- C2NbTa2V (space group Pm): PET-OMAD-S (machine-learned potential) wavenumber of the lowest-lying optical phonon at the Brillouin zone centre (negative if imaginary) 129.8 cm-1